At the TASK level, a Si dangling bond (backed by three Si, a centre of the Pb family) near the interface of interface model 2 of SiO2 on Si(111) (depth in Si = 1.6 Å, relative to interface 1) (remark: one site in one model; the same calculation in HSE06 failed its lab check) shows a thermodynamic transition level ε(0/-1) relative to the Si valence band maximum of 0.63 eV.